DFT results

r2SCAN with HSE06 band edges predicts that Sb_Zr in HfZrO₄ in No. 2 (ordered alloy) (remark: such peaks were too low in GaN; this method missed its lab check on levels) has a vertical emission energy for radiative hole capture by the -1 state of 1.95 eV.
r2SCAN with HSE06 band edges gives Hᵢ in cuprite (Cu₂O) (remark: such peaks were too low in GaN) an emission peak energy for radiative electron capture in charge state +1 of 1.07 eV.
r2SCAN with HSE06 band edges predicts that Znᵢ in MgO (remark: a lower state may be missing; such peaks were too low in GaN) has a vertical emission energy for radiative hole capture by the +1 state of 3.20 eV.
r2SCAN with HSE06 band edges predicts that Ti_Al in CuAu-I GaAlAs₂ (ordered alloy) (remark: such peaks were too low in GaN; this method missed its lab check on levels) has an emission peak energy for radiative electron capture in charge state +1 of 0.97 eV.
r2SCAN with HSE06 band edges + a polaron self-interaction correction predicts that Y on B's site in BN in F-43m (remark: not converged with the cell's size; such peaks were too low in GaN) has an emission peak energy for radiative electron capture in charge state +1 of 4.56 eV.
r2SCAN with HSE06 band edges gives In on Dy's site in Dy2O3 in Ia-3 (on the 8a site with 6 O neighbours at a mean 2.28 Å) (remark: such peaks were too low in GaN) a vertical emission energy for radiative hole capture by the -2 state of 3.09 eV.
r2SCAN with HSE06 band edges + a polaron self-interaction correction gives Gd_Zr in ZrO₂ in No. 29 (remark: a charge may not be stable; such peaks were too low in GaN; this method missed its lab check on levels) an emission peak energy for radiative electron capture in charge state 0 of 3.69 eV.
r2SCAN with HSE06 band edges predicts that Niᵢ in AlN (remark: a lower state may be missing; such peaks were too low in GaN) has an emission peak energy for radiative electron capture in charge state +1 of 2.05 eV.
r2SCAN with HSE06 band edges gives In_Pb in tetragonal perovskite PbTiO₃ (remark: such peaks were too low in GaN; this method missed its lab check on levels) a vertical emission energy for radiative hole capture by the -1 state of 0.87 eV.
r2SCAN with HSE06 band edges + a polaron self-interaction correction gives Er_Zr in zircon (ZrSiO₄) (remark: such peaks were too low in GaN; this method missed its lab check on levels) an emission peak energy for radiative electron capture in charge state 0 of 4.56 eV.
r2SCAN with HSE06 band edges gives Nᵢ in alpha-TeO₂ (remark: a lower state may be missing; such peaks were too low in GaN) an emission peak energy for radiative electron capture in charge state +3 of 1.10 eV.
r2SCAN with HSE06 band edges gives N on O's site in HfO2 in Pca21 (on the 4a site with 3 Hf + 1 O neighbours at a mean 2.21 Å) (remark: such peaks were too low in GaN; this method missed its lab check on levels) an emission peak energy for radiative electron capture in charge state 0 of 2.69 eV.
r2SCAN with HSE06 band edges gives interstitial Ni in InAl7N8 in Cm (an ordered alloy) (remark: a lower state may be missing; such peaks were too low in GaN) an emission peak energy for radiative electron capture in charge state +2 of 1.51 eV.
r2SCAN+rVV10 with HSE06 band edges predicts that Ce_W in 2H-WSe₂ (remark: such peaks were too low in GaN; not checked against measurements) has a vertical emission energy for radiative hole capture by the -2 state of 0.73 eV.
r2SCAN+rVV10 with HSE06 band edges predicts that Sn_S in hexagonal CdS (remark: a charge may not be stable; such peaks were too low in GaN) has a vertical emission energy for radiative hole capture by the 0 state of 0.94 eV.
r2SCAN with HSE06 band edges predicts that Zr_C in 4H-SiC in No. 186 (2a site, CN = 4 (Si), d_avg = 1.89 Å) (remark: such peaks were too low in GaN) has a vertical emission energy for radiative hole capture by the +1 state of 1.33 eV.
r2SCAN with HSE06 band edges gives interstitial Mo in ferroelectric LiTaO3 in R3c (remark: a lower state may be missing; an unsure finite-size correction; the guest may have taken a host atom's site; such peaks were too low in GaN) a vertical emission energy for radiative hole capture by the +4 state of 1.72 eV.
r2SCAN with HSE06 band edges gives Ru_Sn in rutile SnO₂ (remark: such peaks were too low in GaN) a vertical emission energy for radiative hole capture by the 0 state of 1.12 eV.
r2SCAN with HSE06 band edges predicts that Agᵢ in α-quartz SiO₂ in No. 154 (remark: a lower state may be missing; such peaks were too low in GaN) has a vertical emission energy for radiative hole capture by the -1 state of 4.81 eV.
r2SCAN with HSE06 band edges predicts that Ti_Li in ferroelectric LiNbO₃ in No. 161 (remark: such peaks were too low in GaN; this method missed its lab check on levels) has a vertical emission energy for radiative hole capture by the +2 state of 3.15 eV.
r2SCAN+rVV10 with HSE06 band edges gives interstitial Ru in In4AsP3 in P-43m (an ordered alloy) (remark: a lower state may be missing; such peaks were too low in GaN) a vertical emission energy for radiative hole capture by the 0 state of 0.43 eV.
r2SCAN with HSE06 band edges gives interstitial Cu in Si2ON2 in Cmc21 (remark: a lower state may be missing; the carriers may be the host's own; such peaks were too low in GaN) a vertical emission energy for radiative hole capture by the -1 state of 2.75 eV.
r2SCAN with HSE06 band edges predicts that Ag on C's site in C in Fd-3m (remark: such peaks were too low in GaN) has a vertical emission energy for radiative hole capture by the -1 state of 3.36 eV.
r2SCAN with HSE06 band edges gives S_C in B₄C in No. 8 (2a site, CN = 6 (B), d_avg = 1.74 Å) (remark: such peaks were too low in GaN) a vertical emission energy for radiative hole capture by the +1 state of 1.79 eV.